Fe7Ga5Al19 (R3) by r2SCAN -> volumetric mass density 4.82 g/cm^3, decomposition energy (negative if stable) 22 meV atom⁻¹, cohesion energy 3.89 eV atom⁻¹
Tl4(TeO3)3 (R3) by HSE06 -> theoretical minimum direct band gap 3.52 eV, theoretical energy gap including spin-orbit interaction 3.33 eV, volumetric mass density 6.59 g/cm^3, decomposition energy (negative if stable) 40 meV atom⁻¹
K2Sn2O3 (I213), carriers: holes by PBEsol, with the gap widened to HSE06's -> electronic dielectric constant with a scissor shift to the HSE06 band gap 4.6, static permittivity ε_s (HSE06-corrected band gap) 9.8
rhombohedral Cu₃BO₃ (No. 167), temperature: 600, bands: hse06, carriers: holes, doping: 19 by phonons at Γ and the response to a field (r2SCAN+U) -> relative permittivity ε_r (static, AMSET input) 7.1, effective polar-optical-phonon (POP) energy 29 meV
Si13C14P (R3) by r2SCAN -> E_f -0.2 eV atom⁻¹
scheelite-type BaWO4 (I41/a) by r2SCAN+U -> volumetric mass density 6.33 g/cm^3, decomposition energy (negative if stable) -86 meV atom⁻¹; vs experiment: density = 6.4 g/cm³ (tetragonal)
FeRh2O4 (I41/amd) by r2SCAN+U -> volume per atom 11 A^3/atom
tetragonal Co₇Ni₈Ga (No. 123) by r2SCAN -> shear modulus G 88 GPa, elastic modulus 232 GPa
cubic NiBe₇ (No. 225) by r2SCAN -> volume per atom 8 A^3/atom
hexagonal Sr₆NiIn₂ (No. 189) by r2SCAN -> second-largest principal plasma energy ħω_p as a fraction of the largest 0.59, total solar absorptance of a smooth, flat surface 41 %, luminous transmittance in daylight (10 nm film) 41 %, −ε_1/ε_2 at 633 nm 0.61, reflectance (633 nm) 58 %, ΔR between polarizations at 633 nm 5 points
rhombohedral Ba₃(AsO₄)₂(01-15) (No. 166) by r2SCAN -> γ_surf 0.7 J/m2
YMgAl (P63/mmc), (11-28) surface by PBEsol -> γ_surf 1.1 J/m2
cubic Li₂PdSn(331) (No. 216) by r2SCAN -> γ_surf 0.9 J/m2
tetragonal PdSnTe₂ (No. 122) by r2SCAN+rVV10 -> volume per atom 25 A^3/atom
Rb3Bi2SbF12 (Pna21) by r2SCAN -> ε(0) 13
orthorhombic Mn₂CoB (No. 62) by r2SCAN -> maximum local magnetic moment 3.03 Bohr magnetons, magnetization 0.35 T, magnitude of the spin polarisation of the Fermi-level density of states 20 %, energy of the lowest non-ferromagnetic order relative to the ferromagnetic state -14 meV per magnetic atom
tetragonal WP (No. 109), spin-orbit: if heavy by Ziman's formula (on r2SCAN's electron-phonon coupling, with PBEsol's spin-orbit correction) -> relative increase in electron-phonon resistivity with temperature at room temperature in r²SCAN (spin-orbit correction included, if any) 0.381 % per K
triclinic Cs₂CdTiMo₄O₁₆(2-11) (No. 2) by r2SCAN -> γ_surf 0.3 J/m2
AuAlSnTe4 (C2) by derived from AMSET without the carriers' screening of phonons (r2SCAN's bands fitted to HSE06's, with spin-orbit coupling), and from the phonons' Boltzmann equation (r2SCAN+rVV10) -> dimensionless figure of merit at 600 K, optimized over hole concentration, with the phonon thermal conductivity scaled from 300 K 0.75
rhombohedral Sb₂Te₃ (No. 166) by r2SCAN+rVV10 -> volumetric mass density 6.33 g/cm^3, cohesion energy 2.75 eV atom⁻¹; vs experiment: density = 6.5 g/cm³ (300 K), cohesive energy = 2.53 eV per atom (heats of formation)
hexagonal PdP(21-30) (No. 194) by r2SCAN -> γ_surf 0.6 J/m2
trigonal Ca₇Si₁₆O₃₉ (No. 147) by r2SCAN -> volumetric mass density 2.37 g/cm^3, decomposition energy (negative if stable) 78 meV atom⁻¹, cohesion energy 6.31 eV atom⁻¹
RbMn4O8 (P2/m) by HSE06 -> theoretical minimum direct band gap 2.21 eV
monoclinic Sr₃Eu₃Mg₂Si₄O₁₆ (No. 13) by HSE06 -> theoretical minimum direct band gap 3.00 eV